Q: What does r²SCAN give for TiCr5Ga2 [P-4m2] (remark: metallic, and in good metals electrons carry most of the heat)?
A: The Pugh's ratio B/G is 1.28, the longitudinal speed of sound is 5.51 km s⁻¹, the shear wave velocity is 3.41 km s⁻¹, the average elastic wave velocity vm is 3.76 km s⁻¹, the Debye temperature is 460 K and the lower limit of lattice thermal conductivity is 1.2 W/(m·K).